ErRh2Si2 (I4/mmm), (001) surface, ending in half a plane of Er over Si by r2SCAN meta-GGA -> mean tensile surface stress (τ11 + τ22)/2 0.5 N/m
K3SmAs2S8 (C2/c), (010) surface, ending in K2S2 (out of K3S2) over 2 As by r2SCAN+rVV10 (remark: 4f levels left out) -> mean tensile surface stress (τ11 + τ22)/2 0.2 N/m
Ti2Pt2GaSb (I-42d), (001) surface, ending in half a plane of Pt over Ti2GaSb by r2SCAN meta-GGA -> mean tensile surface stress (τ11 + τ22)/2 1.9 N/m
orthorhombic LaCoB3O7 (221) (Cmme, No. 67), terminated by 2 O, with B beneath by r2SCAN+U -> mean tensile surface stress (τ11 + τ22)/2 1.3 N/m
tetragonal U-Ir-Sn compound U2Ir2Sn (100) (P4/mbm, No. 127), terminated by half a layer of Sn, with Ir beneath by r2SCAN meta-GGA -> mean tensile surface stress (τ11 + τ22)/2 1.1 N/m
La2Y2Sn2O (I4/mmm), (101) surface, ending in half a plane of YO over La by r2SCAN meta-GGA -> mean tensile surface stress (τ11 + τ22)/2 1.0 N/m
trigonal tantalum gallium carbide Ta10Ga6C (10-11) (P-31m, No. 162), terminated by half a layer of Ta2C, with TaGa beneath by r2SCAN meta-GGA -> mean tensile surface stress (τ11 + τ22)/2 2.1 N/m
triclinic C30H26Cu3N4O10 (010) (P-1, No. 2), terminated by H (out of 4 H), with half a layer of H, C, C, half a layer of H, C, 3 H (out of 4 H) and C beneath by r2SCAN+rVV10 -> mean tensile surface stress (τ11 + τ22)/2 0.0 N/m
orthorhombic Ta-Ga compound TaGa2 (001) (Cmcm, No. 63), terminated by half a layer of TaGa2, with TaGa2 beneath by r2SCAN meta-GGA -> mean tensile surface stress (τ11 + τ22)/2 1.4 N/m
Mg2Zn3SeS4 (I-4m2), (1110) surface, ending in Mg2Zn3SeS4 over Mg2Zn3SeS4 by r2SCAN meta-GGA -> mean tensile surface stress (τ11 + τ22)/2 0.2 N/m
orthorhombic lanthanum manganese silicide LaMnSi2 (100) (Cmcm, No. 63), LaMnSi2-terminated, with LaMnSi2 beneath by r2SCAN meta-GGA -> mean tensile surface stress (τ11 + τ22)/2 1.1 N/m
hexagonal yttrium niobium sulfide YNb3S6 (10-11) (P6_3/mcm, No. 193), terminated by half a layer of Nb, with S, S, Nb, S and Y beneath by r2SCAN meta-GGA -> mean tensile surface stress (τ11 + τ22)/2 1.1 N/m
monoclinic Mg-Zn compound Mg5Zn2 (100) (C2/c, No. 15), Mg-terminated, with MgZn beneath by r2SCAN meta-GGA -> mean tensile surface stress (τ11 + τ22)/2 1.1 N/m
monoclinic Ba2Bi2O2S3 (010) (C2/m, No. 12), terminated by S (out of Ba2Bi2O2S3), with Ba2Bi2O2S2 (out of Ba2Bi2O2S3) and Ba2Bi2O2S3 beneath by r2SCAN+rVV10 -> mean tensile surface stress (τ11 + τ22)/2 -0.3 N/m
SrRu2Ge2 (I4/mmm), (103) surface, ending in Ru over Ge by r2SCAN meta-GGA -> mean tensile surface stress (τ11 + τ22)/2 1.0 N/m
hexagonal La-Ti-Bi compound La3TiBi5 (0001) (P6_3/mcm, No. 193), terminated by half a layer of TiBi2, with La3Bi3 beneath by r2SCAN+rVV10 -> mean tensile surface stress (τ11 + τ22)/2 0.5 N/m
NdRuAsO (P4/nmm), (101) surface, ending in As over RuO by r2SCAN meta-GGA -> mean tensile surface stress (τ11 + τ22)/2 1.3 N/m
SnGeTe2 (Pnma), (100) surface, ending in half a plane of Te over Ge, Sn, half a plane of Te, 2 Te, Sn, Ge, Ge, Sn, 2 Te and 2 Te by r2SCAN+rVV10 -> mean tensile surface stress (τ11 + τ22)/2 0.4 N/m
orthorhombic Co-Ga-Al compound CoGa2Al (110) (Cmcm, No. 63), Al-terminated, with Co beneath by r2SCAN meta-GGA -> mean tensile surface stress (τ11 + τ22)/2 1.1 N/m
cubic Co-Nb-Sn compound Co2NbSn (111) (Fm-3m, No. 225), terminated by half a layer of Nb, with Co beneath by r2SCAN meta-GGA -> mean tensile surface stress (τ11 + τ22)/2 1.1 N/m
trigonal chromium nitride Cr2N (10-10) (P-31m, No. 162), Cr2N-terminated, with Cr2N and Cr2N beneath by r2SCAN meta-GGA -> mean tensile surface stress (τ11 + τ22)/2 1.2 N/m
orthorhombic silver copper sulfide AgCuS (001) (Pnma, No. 62), Cu-terminated, with Ag beneath by r2SCAN meta-GGA -> mean tensile surface stress (τ11 + τ22)/2 -0.1 N/m
orthorhombic barium yttrium sulfide BaY4S6 (100) (Cmcm, No. 63), BaY4S6-terminated, with BaY4S6 beneath by r2SCAN meta-GGA -> mean tensile surface stress (τ11 + τ22)/2 0.6 N/m
CsCl-type MgAu (111), terminated by half a layer of Au, with Mg beneath by r2SCAN meta-GGA -> mean tensile surface stress (τ11 + τ22)/2 1.1 N/m
tetragonal YNbO4 (I41/a), (101) surface, ending in YO over O, O, Nb, O, O, Nb, O, O, YO and O by r2SCAN meta-GGA -> mean tensile surface stress (τ11 + τ22)/2 1.8 N/m
monoclinic SnGeO3 (210) (P2_1/c, No. 14), terminated by 2 O, with Sn2Ge2 beneath by r2SCAN+rVV10 -> mean tensile surface stress (τ11 + τ22)/2 0.2 N/m
monoclinic niobium oxide NbO2 (001) (C2/m, No. 12), NbO3-terminated, with Nb beneath by r2SCAN meta-GGA -> mean tensile surface stress (τ11 + τ22)/2 5.0 N/m
SrZnPdF6 (P312), (0001) surface, ending in half a plane of ZnPd over 3 F by r2SCAN meta-GGA -> mean tensile surface stress (τ11 + τ22)/2 0.3 N/m
cubic rhodium copper germanide Rh2CuGe (110) (Fm-3m, No. 225), Rh2CuGe-terminated, with Rh2CuGe beneath by r2SCAN meta-GGA -> mean tensile surface stress (τ11 + τ22)/2 3.1 N/m
triclinic Ti4GeSi7 (110) (P-1, No. 2), TiGe-terminated, with Si beneath by r2SCAN meta-GGA -> mean tensile surface stress (τ11 + τ22)/2 2.6 N/m
Zr6Pd7Al16 (Fm-3m), (100) surface, ending in half a plane of Pd over Zr by r2SCAN meta-GGA -> mean tensile surface stress (τ11 + τ22)/2 1.5 N/m
tetragonal Sc-Co-In compound Sc3CoIn2 (100) (P4/mmm, No. 123), terminated by half a layer of Sc, with CoIn2 beneath by r2SCAN meta-GGA -> mean tensile surface stress (τ11 + τ22)/2 1.2 N/m